formula  space group  case  method  surface energy [J/m²]
(010) InGa4AsSb4 surface  No. 8  film 4.3 angstroms in thickness  r²SCAN  0.4